Computed values

r2SCAN-D4//ωB97X-D3(BJ) gives gaseous Ti(NMe2) (name: (dimethylamido)titanium) (remark: the doublet is spin-contaminated, so the true gap may differ much; a ground state's spin is unsure) an E$_{el}$(doublet) − E$_{el}$(quartet) of 0.42 eV.
ωB97M-V//ωB97X-D3(BJ) predicts that gaseous Rh(MeCp)⁻ (quartet, anion of: (methylcyclopentadienyl)rhodium) (remark: the doublet is spin-contaminated, so the true gap may differ much) has an E$_{el}$(doublet) − E$_{el}$(quartet) of 0.25 eV.
B2GP-PLYP-D3(BJ)//ωB97X-D3(BJ) predicts that gaseous ReI5⁺ (quartet, rearranged, cation of: rhenium pentaiodide) (remark: the doublet is spin-contaminated, so the true gap may differ much; a ground state's spin is unsure) has an E$_{el}$(doublet) − E$_{el}$(quartet) of 0.01 eV.